Simulation summary

Compound  Case  Theory  Remark  Result
clean Si(001)-2x1 with its in-plane lattice constant changed by +3.0%  reaction SiH4(g) → SiH3* + H* (dissociative adsorption) at the two atoms of one dimer (bare Si and bare Si), 2.51 nm² cell  transition-state theory on rev-vdW-DF2//r²SCAN+rVV10  r2SCAN+rVV10 missed its lab check on barriers  log10 r (r in s⁻¹ per free site), from the gas phase at 1 Torr and 400 °C 3.3; log10 r (r in s⁻¹ per free site), from the gas phase at 1 Torr and 600 °C 3.2; log10 r (r in s⁻¹ per free site), from the gas phase at 1 Torr and 800 °C 3.2; log10 r (r in s⁻¹ per free site), from the gas phase at 1 Torr and 1000 °C 3.3; common logarithm of the rate constant in s⁻¹ for the adsorbed reactant to cross the barrier at 400 °C 10.4; common logarithm of the rate constant in s⁻¹ for the adsorbed reactant to cross the barrier at 600 °C 10.8
α-cristobalite SiO2(101) surface with a coverage of 4.9 F/nm²  etch step (*O)SiF3 + CF2(g) → SiF3-CF2-*O (CF2 inserting into the Si-O back bond; once the site has reacted with 2 HF), 1.63 nm² cell  transition-state theory on HSE06-D3(BJ)//r²SCAN+rVV10  r2SCAN+rVV10 missed its lab check on barriers  log₁₀ of the barrier-crossing rate (s⁻¹ per free site) from the gas phase at 25 °C and 1 Torr -9.9; log₁₀ of the barrier-crossing rate (s⁻¹ per free site) from the gas phase at 250 °C and 1 Torr -5.5; log₁₀ of the barrier-crossing rate (s⁻¹ per free site) from the gas phase at 600 °C and 1 Torr -3.0; log10 of the rate constant in s⁻¹ for passage from the adsorbed state through the TS at 25 °C -5.6; log10 of the rate constant in s⁻¹ for passage from the adsorbed state through the TS at 250 °C 1.4; log10 of the rate constant in s⁻¹ for passage from the adsorbed state through the TS at 600 °C 5.1